manganese monosulfide (MnS) (space group P63/mmc, no. 194), under +3.38% shear between [1-100] and [0001]; DFT (PBEsol) (remark: doubtful: it includes the strain energy of another functional's geometry); energy relative to the unstrained cell 1.276 meV/atom
HfZr2TiO8 (space group Cm, no. 8), +1.5% equibiaxial strain in (010); DFT (PBEsol); energy relative to the unstrained cell 5.600 meV/atom; mean in-plane stress, positive in tension 4.544 GPa